Simulation summary

Within B3LYP-D4/C-PCM with no outer waters, aqueous [MoF3(OH)2(H2O)]⁻ (distorted octahedral, triplet) is found to have a d(O–H) of the most positively charged hydrogen of 0.971 Å, a zero-point energy of 147.6 kJ mol⁻¹ and a Mo coordination number of 6.

Within B3LYP-D4/C-PCM with no outer waters, the [Au(C₂H₇NO)(H₂O)]⁺ cation in water (linear, singlet, ligand bound by 1 amine N, protonated at alcohol O; ligand, in any protonation state: ethanolamine) is found to have a d(O–H) of the most positively charged hydrogen of 0.974 Å, a zero-point energy of 331.2 kJ mol⁻¹ and an Au coordination number of 2.

the [Ni(C₆H₅O₃)(H₂O)₄]⁺ cation in water (octahedral, triplet, ligand bound by 1 carbonyl O and 1 phenolic O; ligand, in any protonation state: maltolate) was studied in B3LYP-D4/C-PCM with no outer waters, where its d(O–H) of the most positively charged hydrogen equals 0.971 Å, its zero-point energy equals 525.7 kJ mol⁻¹ and its Ni coordination number equals 6.

the [CdCl(H₂O)₅]⁺ cation in water (singlet octahedral complex) was studied in B3LYP-D4/C-PCM with no outer waters, where its d(O–H) of the most positively charged hydrogen equals 0.971 Å, its zero-point energy equals 315.6 kJ mol⁻¹ and its Cd coordination number equals 6.

aqueous [Ni(C3H2O4)2(H2O)2]²⁻ (octahedral, triplet, ligand bound by 4 carboxyl O; ligand, in any protonation state: malonate) was studied in B3LYP-D4/C-PCM with no outer waters, where its d(O–H) of the most positively charged hydrogen equals 0.971 Å, its zero-point energy equals 413.1 kJ mol⁻¹ and its Ni coordination number equals 6.

[CeCl(H₂O)₇]²⁺(aq) (dodecahedral, doublet) was studied in B3LYP-D4/C-PCM with no outer waters, where its d(O–H) of the most positively charged hydrogen equals 0.971 Å, its zero-point energy equals 434.4 kJ mol⁻¹ and its Ce coordination number equals 8.

[Al(C₆H₁₆NO₃)(OH)(H₂O)₄]3+ (solvent: water) (octahedral, singlet, ligand bound by 1 alcohol OH, protonated at alcohol O ×2, amine N and coordinated alcohol O; ligand, in any protonation state: triethanolamine) was studied in B3LYP-D4/C-PCM with no outer waters, where its d(O–H) of the most positively charged hydrogen equals 0.972 Å, its zero-point energy equals 933.7 kJ mol⁻¹ and its Al coordination number equals 6.

[Ga(C₆H₅O)(H₂O)₅]²⁺(aq) (octahedral, singlet, ligand bound by 1 phenolic O; ligand, in any protonation state: phenolate) was studied in B3LYP-D4/C-PCM with no outer waters, where its d(O–H) of the most positively charged hydrogen equals 0.973 Å, its zero-point energy equals 581.3 kJ mol⁻¹ and its Ga coordination number equals 6.